First-principles data

| Compound | Space group | Method | Mean atomic volume [Å^3/atom] |
|---|---|---|---|
| Pb2TeBr2 | C2/m | optB88-vdW | 36.5 |